Calculated properties

formula	system	method	remark	result
hydroxylated monoclinic HfO$_{2}$(-111) surface (2.3 terminal OH/nm², 2.3 bridging OH/nm²)	surface Hf atom (bonded to 6 O, and to Br of the adsorbate; 1.9 Å below the adsorbate-free surface's top heavy atom) beside intact adsorbed HBr, θ = 0.76 nm⁻²	r2SCAN ΔSCF on r2SCAN+rVV10 geometries	its lab check passed, but had no case like this; at best metastable, as a reacted form is lower; less sure for a transition metal in a compound	core-level Hf 4f7/2 binding-energy shift (relative to the substrate's own line) 0.20 eV; initial-state part of the Hf 4f7/2 shift (relative to the substrate's own line) 0.16 eV; final-state (screening) part of the Hf 4f7/2 shift (relative to the substrate's own line) 0.04 eV
hydroxylated α-cristobalite SiO$_{2}$(101) (single silanols, 4.9 OH/nm²)	Hf atom (in C3H11HfO3Si; bonded to 3 O, and to 2 O of the surface) of the adsorbed product of the step Hf-O-H* + SiMe3(NMe2) → Hf-O-SiMe3* + HNMe2 (earlier: HfCl4 binds at O-H and loses Cl as HCl, then H2O replaces the grafted group's Cl with OH, releasing HCl (three times)), θ = 0.61 nm⁻²	HSE06 ΔSCF on r2SCAN+rVV10 geometries	not checked against measurements; the product may have lower forms; less sure for a transition metal in a compound	core-level Hf 4f7/2 binding-energy shift (relative to Hf bonded to 4 Cl in gaseous HfCl4) -1.66 eV